clean (10-10) surface of GaN, surface Ga atom (bonded to 3 N, and to Cl of the adsorbate; level with the adsorbate-free surface's top heavy atom; one of 2 alike) beside intact adsorbed HfCl4, surface coverage 1.01 nm⁻²; PBEsol ΔSCF on r2SCAN+rVV10 geometries (remark: its lab check passed, but had no case like this; its calibration, in a metal, may not carry over); Ga 2p3/2 core-level binding energy (CLBE, from the surface's pre-adsorption vacuum level, aligned to one measured peak) 1121.86 eV
adsorbate-free β-Ga2O3(010), surface Ga atom (bonded to 3 O, and to O of the adsorbate; 0.2 Å below the adsorbate-free surface's top heavy atom) beside intact adsorbed MeOH, surface coverage 0.73 nm⁻²; PBEsol ΔSCF on r2SCAN+rVV10 geometries (remark: its lab check passed, but had no case like this; the surface is metastable, as it has a lower form; its calibration, in a metal, may not carry over); Ga 2p3/2 core-level binding energy (CLBE, from the surface's pre-adsorption vacuum level, aligned to one measured peak) 1122.79 eV